- SiO2 on 4H-SiC(11-20), C atom (bonded to 4 Si at 1.86 to 1.88 Å; 3.1 Å from the defect's centre; 5.3 Å into the 4H-SiC from the interface) at a C vacancy (charge 0; 3.8 Å into the 4H-SiC from the interface) in a stack: HSE06 ΔSCF (remark: atoms' shifts narrowly missed their lab check; one small model of the interface) ΔE_B(C 1s) relative to the same atom in the defect-free system -0.18 eV
- a-InGaZnO4 obtained at a quenching rate of 3 K ps⁻¹, O atom (bonded to 2 In, 1 Ga and 1 Zn at 1.85 to 2.38 Å), defect-free, quenched sample 8: r2SCAN meta-GGA (remark: such values missed their lab check; a learned potential made the glass) C_Q(¹⁷O) -1.67 MHz, asymmetry parameter of the nuclear quadrupole interaction 0.14
- ZrO2 (polar orthorhombic, Pca2_1) co-doped with Y on 6.25% and Sc on 6.25% of cation sites, with charge-compensating vacancies on 3.12% of the O sublattice, stress-free, one quasi-random Zr28Y2Sc2O62 cell: r2SCAN meta-GGA (remark: not checked against measurements; a more distorted form of the stress-free polar phase is lower) Hill-averaged bulk modulus 200 GPa, G_H 89 GPa
- adsorbed Mo(C6H6)(CO) on Mo(110): r2SCAN+rVV10//rev-vdW-DF2 (remark: the same calculation in rev-vdW-DF2 missed its lab check; close to its periodic image, so may depend on the cell's size) E_f (vs. Mo(s), CH4(g), H2O(g), H2(g)) 5.89 eV
- single Ne atom on freestanding pristine 1L h-BN: r2SCAN+rVV10 (remark: r2SCAN+rVV10 missed its lab check on the few such cases measured) E(physisorbed system) − E(clean surface) − E(free adsorbate) -0.057 eV
- ordinary bond between two As atoms in the near-interface region of Al2O3 on (001)-oriented, As-terminated In0.5Ga0.5As, 1.2 Å into the In0.5Ga0.5As from interface 2, the lower As-terminated (001) face of In0.5Ga0.5As against Al2O3, total charge 0, reaction: As-As + H2 → As-H + H-As: RPBE (remark: one path at one site in one model; a higher saddle may be missing; more than one step, with one saddle converged; not checked against measurements) apparent activation energy relative to the separated neutral site and gas-phase H2 1.51 eV
- cobalt (Co) (P63/mmc), isolated [10-10] wire in vacuum, 0.56 nm in diameter,, 10 atoms per repeat: GGA-PBEsol proportion of bulk bonds up to 2.92 Å long missing from the unrelaxed as-cut structure 42 %, proportion of under-coordinated atoms in the unrelaxed, as-cut geometry 100 %
- gas-phase reaction WCl5(NH2Me) → WCl5 + MeNH2: ωB97M-V//PBE0-D3(BJ) (remark: this method missed its lab check; spin-orbit coupling is treated only roughly) bond strength as the dissociation enthalpy at T = 298 K 131.5 kJ/mol, ΔG_rxn at 298 K and 1 bar 83 kJ/mol, ΔG_rxn at 500 K and 1 bar 50 kJ/mol, ΔG_rxn at 700 K and 1 bar 18 kJ/mol
- loss of H⁺ from [Ga(OH)(H2O)5]²⁺ to form [Ga(OH)2(H2O)4]⁺ in aqueous solution: DLPNO-CCSD(T)/CBS//B3LYP-D4 plus ωB97M-V/SMD solvation with no outer waters and a literature proton hydration energy (remark: the same calculation in ωB97M-V/SMD missed its lab check; the method's mean absolute error on like measurements is 4.4 log units) acidity constant pK_a at 25 °C -0.1
- dimolybdenum nitride (Mo2N) (I41/amd), Si randomly substituted for Mo, 6.2 per 100 lattice sites, or 9% of the Mo sites, atoms at rest, averaged over directions: LDA + Kubo-Greenwood on PBEsol geometries (remark: not checked against measurements; the perfect host distorts too; even the perfect host changes shape in PBEsol, so it may not keep this structure; a cell changed shape, which a film might not allow) residual electrical resistivity 107 μΩ·cm, ρ_res/c (c = defect concentration) 17 μΩ cm per % of sites
- reaction Me-amd* → CH3NC(CH3)NCH2* + H* on Al-terminated θ-CuAl2(001), Me-amd: N,N'-dimethylacetamidinate: rev-vdW-DF2 (remark: not checked against measurements) reaction energy at infinite separation of the adsorbed species 0.19 eV
- MoOBr4 on the Si-terminated (110) surface of Mo3Si: optB88-vdW//rev-vdW-DF2 (remark: the same calculation in rev-vdW-DF2 missed its lab check on binding energies) harmonic-oscillator adsorption free energy at 10 Pa, 200 °C -2.36 eV, harmonic-oscillator adsorption free energy at 10 Pa, 300 °C -2.08 eV, harmonic-oscillator adsorption free energy at 10 Pa, 400 °C -1.79 eV
- wurtzite gallium(III) nitride, V_Ga-V_N pair, charge +2, spin 1, about Cs symmetry, nucleus: Ga with 4 N at 1.93 to 1.94 Å, 1.93 Å from the atom with the most spin, mean of 2 alike: DD-PBE0 on HSE06 geometries N↑ − N↓ in the atom's Voronoi cell 0.001 electrons
- clean anatase TiO2(101) surface, ordered monolayer of the alcohol C8H18O (R-OH → RO* + H*, R = octyl, H* on a surface anion), 5.17 molecules per nm², 2 per cell: rev-vdW-DF2 (remark: this kind of calculation missed its lab check; protons moved, so the layer isn't quite the equation's product) film thickness from the topmost atom of the uncoated substrate to the topmost atom of the monolayer, ignoring hydrogen 10.1 angstrom
- rock-salt SnP (Fm-3m): r2SCAN + Boltzmann transport with electron-phonon scattering (remark: this method missed its lab check on Hall coefficients for a constant mean free path) normal Hall coefficient at 295 K (low field, negative for n-type conduction) -2.34 ×10⁻¹⁰ m³/C, μ_Hall (T = 295 K, e-ph scattering only) 26 cm² V⁻¹ s⁻¹
- monoclinic hafnia, Se_O, on the O site with 3 Hf neighbours at a mean 2.08 Å, net spin 1 μB at charge +3 and 0 μB at charge +2: HISS (remark: it has rearranged away from the named sites; one charge is never the lowest (negative U); such values missed their lab check) reorganization energy in charge state +3, from the optimized geometry of charge state +2 1.24 eV, S_HR in charge state +3, from the geometry of charge state +2 37, effective phonon frequency ħΩ for charge state +3 in the +3/+2 configuration coordinate diagram 29 meV, reorganization energy in charge state +2, from the optimized geometry of charge state +3 1.24 eV, S_HR in charge state +2, from the geometry of charge state +3 44, effective phonon frequency ħΩ for charge state +2 in the +3/+2 configuration coordinate diagram 24 meV